When K2Sn2O3 (space group I213) is calculated with HSE06, the calculated energy gap is 1.8 eV.